We ran DFT-HSE06 on a defect pair of a N atom occupying an O lattice site and a F atom occupying an O lattice site in monoclinic zirconium oxide (S = 1/2 center of charge -1 and roughly C1 symmetry, on one O site coordinated by 4 Zr at 2.21 Å on average and another by 3 Zr at 2.09 Å on average) and found that its total net spin on fluorine atoms is 0.01 electrons, its total net spin on nitrogen atoms is 0.00 electrons, its total net spin on oxygen atoms is 0.30 electrons and its total net spin on zirconium atoms is 0.69 electrons.
When F on O's site next to N on O's site in MgO [Fm-3m] (charge +1, spin 1/2, about C2 symmetry) is calculated with PBEsol on HSE06 geometries, the total net spin on fluorine atoms is 0.00 electrons, the total net spin on magnesium atoms is 0.06 electrons, the total net spin on nitrogen atoms is 0.69 electrons and the total net spin on oxygen atoms is 0.25 electrons.